Computed values

| crystal | symmetry | case | theory | remark | result |
|---|---|---|---|---|---|
| Mn2VAl3 | P4/mmm, No. 123 | - | DFT (r2SCAN) | - | lowest Γ-point phonon frequency excluding acoustic modes (imaginary reported as negative) 136.7 cm⁻¹ |
| BeZn3S4 | I-42m, No. 121 | - | AM05+U | - | electron effective mass m* 0.23 m₀ |
| BaZn | Pm-3m, No. 221 | - | MS1 | - | electronic density of states near the Fermi level (within about 0.2 eV) 0.774 states/eV per atom; average Fermi velocity 6.139 10⁵ m/s |
| HfNbSn | I4mm, No. 107 | - | DFT-PBEsol | without LO-TO splitting | highest-frequency Γ mode without LO–TO splitting 183 cm⁻¹ |
| B19 WIr | - | biaxially strained by +1.5% in the (100) plane | DFT-PBEsol | - | electronic density of states near the Fermi level (within about 0.2 eV) 0.642 states/eV per atom; average Fermi velocity 5.534 10⁵ m/s; elastic strain energy 14.01 meV atom⁻¹; average in-plane stress (tensile positive) 9.830 GPa |
| Au6BSn2 | Fm-3m, No. 225 | - | GAM | - | lowest Γ-point phonon frequency excluding acoustic modes (imaginary reported as negative) 44.03 cm⁻¹ |
| SbNS2Cl6 | Immm, No. 71 | pressure: 1.5 GPa | r2SCAN+D3(BJ) | without LO-TO splitting | highest-frequency Γ mode without LO–TO splitting 1556 cm⁻¹ |
| IrPt4 | I4/m, No. 87 | - | DFT (r2SCAN) | - | mean atomic volume 15.1 Å3/atom |